First-principles data

We ran r2SCAN+rVV10 on one He atom in hydrogenated amorphous silicon carbide (SiC:H) with 42% H (modelled as Si40C44H60) (at one cell's bottleneck, in a ring of 13 Si and 13 C atoms, centred 1.23 Å from the nearest atom of the undisturbed glass, closest contact He to H 1.78 Å, at the transition state) (remark: the glass is a bond-switching model) and found that its guest harm. vib. freq. (highest, glass fixed) is 440 cm⁻¹ and its 2nd highest harmonic frequency of the guest (host atoms fixed) is 410 cm⁻¹. We ran r2SCAN+rVV10 on one N2 molecule in glassy TiO<sub>2</sub> (at one cell's bottleneck, in a ring of 7 Ti and 7 O atoms, centred 0.75 Å from the nearest atom of the undisturbed glass, closest contact N to O 2.07 Å, at the transition state) (remark: a learned potential made the glass; bonds of the glass change; a lower path may be missing) and found that its guest harm. vib. freq. (highest, glass fixed) is 2320 cm⁻¹, its 2nd highest harmonic frequency of the guest (host atoms fixed) is 470 cm⁻¹, its ω<sub>harm</sub> of the guest (3rd highest mode, fixed host) is 380 cm⁻¹, its 4th highest harmonic vibrational wavenumber of the guest in the rigid glass is 250 cm⁻¹ and its 5th highest harmonic vibrational wavenumber of the guest in the rigid glass is 190 cm⁻¹.